Formula & Functional & Transition-state Ru–C bond length for the bond being broken [Å] & abs(ν$_{imag}$) at the TS, rigid slab [1/cm] & net QTAIM charge on the adsorbate in the transition state [e] & ZPE(TS) − ZPE(reactant state) [eV] \\
\hline
reaction Ru(cyclo[CCHCHCHCH])(Cp)* → Ru(Cp)* + cyclo[CCHCHCHCH]* on Ru(0001) & rev-vdW-DF2 & 2.85 & 63 & -0.36 & -0.04 \\